r²SCAN+rVV10 predicts that ReClF3 [P-1] has a magnetic moment per atom of 0.00 μB/atom.
r²SCAN+rVV10 predicts that As8Se9 [R-3m] has an average QTAIM charge of As of 0.46 e and an average QTAIM charge of Se of -0.41 e.
r²SCAN predicts that Sr2PdAu2 [C2/m] has an interband part of Im ε(ω) at a photon energy of 3 eV of 7.7 and an interband part of Im ε(ω) at a photon energy of 5 eV of 4.2.
r²SCAN predicts that Ca2Au6Si3 [P-62m] has a 450 nm reflectance of 52 %, a 550 nm reflectance of 57 %, a 633 nm reflectance of 64 % and a 650 nm reflectance of 64 %.
r²SCAN+rVV10 predicts that GeSbSe [C2/m] has a stiffness coefficient c44 of 20.4 GPa, a stiffness coefficient c55 of 15.0 GPa, a stiffness coefficient c66 of 8.2 GPa, a stiffness coefficient c15 of 1.7 GPa, a stiffness coefficient c25 of -3.0 GPa and a stiffness coefficient c35 of 8.3 GPa.
r²SCAN predicts that Mg2Cr3TiS8 [R-3m] has a mean Bader basin volume V_Bader of Mg of 6.4 Å^3, a mean Bader basin volume V_Bader of Cr of 9.9 Å^3, a mean Bader basin volume V_Bader of Ti of 9.6 Å^3 and a mean Bader basin volume V_Bader of S of 27.0 Å^3.
r²SCAN+U+rVV10 shifted to the HSE06 gap predicts that CsBiMn2Br8 [R32] has an optical absorption edge at 1 μm⁻¹ (direct transitions only) of 3.31 eV, a calculated absorption onset relative to the band gap of 0.07 eV, an optical absorption edge at 10 μm⁻¹ (direct transitions only) of 3.53 eV, a linear absorption coefficient (direct transitions, 589 nm) of 0.00 per μm and a maximum theoretical PV efficiency for a 0.5-micrometer-thick absorber (direct absorption only) of 2.1 %.
r²SCAN gives YTi2Ga4 [I4/mmm] a per-atom electron population of the occupied Y(4d) states of 2.2, an occupied Y 4d band centre relative to E_F of -2.25 eV, a per-atom electron population of the occupied Ti(3d) states of 2.9, an occupied Ti 3d band centre relative to E_F of -1.50 eV, a per-atom electron population of the occupied Ga(4s) states of 1.1 and an occupied Ga 4s band centre relative to E_F of -6.77 eV.
r²SCAN+rVV10 gives monoclinic L-histidine (C6H9N3O2) an electron effective mass m_e* at 13° to [10−1] of 3.0 m_0, an electron effective mass along the b axis of 4.1 m_0 and an electron effective mass m_e* at 20° to [101] of 6.5 m_0.
HSE gives Ba2NbWN5 [Cmc21] a calculated minimum direct band gap of 3.03 eV, a calculated band gap with SOC of 2.75 eV and a calculated min. direct gap (incl. SOC) of 3.00 eV.
r²SCAN+rVV10 predicts that Rb3Y2PuTe6 [C2/m] has an effective mass of holes in the b direction of 2.1 m_0, a valence-band hole effective mass at an angle of 5° to a of 4.6 m_0 and a hole mass 5° off the ab-plane normal of 24 m_0.
r²SCAN predicts that ordered SrZn2In0.5Ga1.5 [P-4m2] has a hyperbolic window width of 0.00 eV and an average interband dielectric loss factor ε″ over the 800–2500 nm band of 22.
r²SCAN+rVV10 shifted to the HSE06 gap gives Ca2AuSb [Fm-3m] a long-wavelength refractive index of 6.11, an ε_∞ of 37.3, a refractive index n (λ = 589 nm) of 3.11, an optical absorption edge at 1 μm⁻¹ (direct transitions only) of 0.36 eV, a calculated absorption onset relative to the band gap of 0.00 eV and an optical absorption edge at 10 μm⁻¹ (direct transitions only) of 0.65 eV.
r²SCAN predicts that CaMgGa2Al2 [P-3m1] has a real dielectric function ε_1(633 nm) of -6.8 and an ε″(633 nm) of 27.
r²SCAN predicts that Y3MgNi2 [P4/mmm] has an interband part of Im ε(ω) at a photon energy of 0.5 eV of 51, an interband part of Im ε(ω) at a photon energy of 0.75 eV of 35, an interband part of Im ε(ω) at a photon energy of 1 eV of 21, an interband part of Im ε(ω) at a photon energy of 1.25 eV of 13, an interband part of Im ε(ω) at a photon energy of 1.5 eV of 12 and an interband part of Im ε(ω) at a photon energy of 2 eV of 12.
r²SCAN predicts that AuAs2 [Pa-3] has a plasma frequency ω_p of 5.07 eV, an rms electron group velocity at E_F of 7.05 ×10⁵ m/s and a product of electrical resistivity ρ and carrier mean free path λ of 14.1 ×10⁻¹⁶ Ω m².